Simulation summary

amorphous HfO2 surface with OH at an areal density of 6.7 nm⁻², N atom (bonded to 2 C and Al, and to Hf of the surface) of intact adsorbed Al(NMe2)3, θ = 0.84 nm⁻² by r2SCAN ΔSCF on r2SCAN+rVV10 geometries (remark: not checked against measurements; one small patch, and a learned potential made the glass; at best metastable, as a reacted form is lower) => Eb(N 1s) − Eb(1s of N bonded to 2 C and Al in gaseous Al(NMe2)3) -0.57 eV, initial-state part of the N 1s shift (relative to N bonded to 2 C and Al in gaseous Al(NMe2)3) 0.62 eV, final-state (screening) part of the N 1s shift (relative to N bonded to 2 C and Al in gaseous Al(NMe2)3) -1.19 eV